Calculated properties

Calculations on perovskite BaSnO3 ((110) film at +2% biaxial strain, space group Cmmm, pseudocubic axes a ≤ b, single domain at 0 K and fixed strain) with r²SCAN+rVV10 with its own Born charges and ε∞ (remark: not checked against measurements) yield an εa(0) of 17.9, a static εr along b of 18.4 and a static εr along c of 21.2.
With a collision-limit estimate on ωB97M(2)//PBE0-D3(BJ), we obtain for the gas-phase reaction Be(NMe2)2 → Be(NMe2) + NMe2 (remark: not checked against measurements) a log10 of the upper limit to the high-pressure-limit rate constant (s⁻¹) at 200 °C of -26.9, a log10 of the upper limit to the high-pressure-limit rate constant (s⁻¹) at 300 °C of -18.8 and a log10 of the upper limit to the high-pressure-limit rate constant (s⁻¹) at 400 °C of -13.0.